Task: estimate the r²SCAN+rVV10 with HSE06 band edges result for Cd(Te) in tetragonal ordered Mg0.75Cd0.25Te (P-4m2, No. 115) (2g (0, 0.5, 0.63)).
Answer: ε(−/2−) − Ev 2.77 eV and Ec − ε(−/2−) 0.01 eV

Task: estimate the hybrid DFT (HSE06) result for F(S) in monoclinic PrHo3S6 (P21/m, No. 11) (Wyck. 2e, frac. coords [0.48, 0.25, 0.11]) (remark: further charges may be stable; 4f levels left out).
Answer: ε(+/0) − Ev 1.75 eV and Ec − ε(+/0) 0.04 eV

Task: estimate the hybrid DFT (HSE06) result for Ti-vacancy-assisted migration of Ti-site Zr in tetragonal TiO2 (P42/mnm, No. 136) (rutile, q = -4).
Answer: migration barrier Em in the [0 0 1] direction 2.15 eV and highest saddle-point energy for solute jumps 2.15 eV

Task: estimate the DD-RSH-CAM result for V(Se) in monoclinic ordered WSe0.5S1.5 (Pm, No. 6).
Answer: ε(0/−) − Ev 1.09 eV and Ec − ε(0/−) 0.48 eV